DFT results

| compound | system | method | remark | log10 of the forward rate constant in s⁻¹ (200 °C) | log10 of the forward rate constant in s⁻¹ (300 °C) | log10 of the forward rate constant in s⁻¹ (400 °C) |
|---|---|---|---|---|---|---|
| reaction Sc(MeCp)3* → Sc(MeCp)2* + (MeCp)* on Al/Sc-terminated Al3Sc(111) precovered with 2.5 CH3CH(CH2)CH3 per nm² | 2.03 nm² surface supercell | harmonic transition-state theory on RPBE//rev-vdW-DF2 | the barrier may be too high, as the path starts above the reactants' lowest state; only an estimate, as no saddle converged; may be too fast, as any rise to the separated fragments isn't counted; the reactant is unbound in this method, so this means little | -10.8 | -6.7 | -3.9 |